Compound & Space group & System & experimental value & Functional & Remark & Result \\
\hline
Li$_{4}$PbSiP$_{4}$ & Amm2 & - & - & SevenNet-l3i5 (machine-learned potential) & doubtful: it relaxed to a cell whose proportions differ from the given one's by over 8% & formation energy -0.15 eV/atom \\
Y$_{2}$Co$_{2}$O$_{3}$S$_{3}$ & P$\bar{4}$m2 & - & - & MACE-MPA-0 (machine-learned potential) & - & volume 16.1 Å³/atom \\
Ba$_{2}$TiSnO$_{6}$ & P4mm & -2% biaxial strain in the (001) plane & - & PET-OMAD-S (machine-learned potential) & - & strain energy 10.76 meV/atom; average in-plane stress (tensile positive) -6.622 GPa \\
CdZnSn$_{2}$O$_{6}$ & R3 & - & - & HSE06@PBE & - & calculated bandgap 2.89 eV \\
CoSO$_{4}$ (cobaltous sulfate) & Cmcm & spins alternating (001) planes & CoSO4 (low-temperature orthorhombic, NiSO4 type, Cmcm): density = 3.87 g/cm³ (powder, 298 K) & r²SCAN & - & ρ 3.890 g cm⁻³; mean nearest-neighbor separation 1.561 Å \\
Hf$_{2}$TiVO$_{8}$ & Cm & -2.25% uniaxial strain along [001] & - & r²SCAN & - & maximum site-projected spin moment 1.011 Bohr magnetons; strain energy 4.239 meV/atom; σ (uniaxial, tension positive) -4.390 GPa \\
BaAl$_{4}$ & I4/mmm & - & - & PET-OMat-S (machine-learned potential) & - & volume 23.8 Å³/atom \\
Cd3Be3S5Se & P3m1 & +2% uniaxial strain along [0001] & - & r²SCAN & - & unit-cell edge length a 3.781 Å; unit-cell parameter c 19.65 Å; ρ 4.118 g cm⁻³; mean nearest-neighbor separation 2.257 Å; d$_{min}$(Be–first shell) 2.075 Å; maximum first-shell bond length around beryllium 2.309 Å \\
CdTi$_{4}$P$_{4}$S & I4/mmm & - & - & PBEsol & - & volume 18.5 Å³/atom \\
ScAlO3 & R3 & -0.5% biaxial strain in the (0001) plane & - & PBEsol & doubtful & directionally averaged hole effective mass (harmonic mean) 3.416 m_0 \\
GaAl5N4As2 & P3m1 & -1.5% biaxial strain in the (0001) plane & - & PBE & - & near-Fermi-level density of states (DOS, window half-width ≈ 0.4 eV) 0.157 states/eV per atom; strain energy 4.987 meV/atom; average in-plane stress (tensile positive) -3.610 GPa \\
CrTaSe$_{4}$ & - & sheet & - & RPBE & - & near-Fermi-level density of states (DOS, window half-width ≈ 0.2 eV) 0.311 states/eV per atom; electron spin polarization in an energy window around E$_{F}$ 6.34 %; maximum site-projected spin moment 2.919 Bohr magnetons \\